Simulation summary

compound  symmetry  functional  remark  net magnetization [Bohr magnetons per atom]
Cd2PbAs2  P-3m1  r²SCAN+rVV10  -  0.00
MoNb<sub>7</sub>C<sub>8</sub>  Fm-3m  DFT (r2SCAN)  -  0.00
ZrGeAs  P4/nmm  DFT-PBEsol  -  0.00
AgTbTe<sub>2</sub>  P-42<sub>1</sub>m  DFT (r2SCAN)  4f moments left out  0.00